cubic TaNi5 (#216)
functional: r²SCAN, from the Fermi surface
direction-averaged plasma frequency: 3.38 eV

LuRh (Pm-3m)
functional: r²SCAN, from the Fermi surface
direction-averaged plasma frequency: 4.98 eV

SrCu2Si (Cmcm)
functional: r²SCAN, from the Fermi surface
direction-averaged plasma frequency: 5.05 eV

tetragonal MoRe3Al2 (#99)
functional: r²SCAN, from the Fermi surface
direction-averaged plasma frequency: 4.21 eV

cubic TiNi12Si3 (#229)
functional: r²SCAN, from the Fermi surface
direction-averaged plasma frequency: 2.41 eV

cubic ScHf3Ni12 (#229)
functional: r²SCAN, from the Fermi surface
direction-averaged plasma frequency: 3.15 eV

orthorhombic HfZrNi2 (#51)
functional: r²SCAN, from the Fermi surface
direction-averaged plasma frequency: 3.62 eV

SrRu2Si2 (I4/mmm)
functional: r²SCAN, from the Fermi surface
direction-averaged plasma frequency: 2.96 eV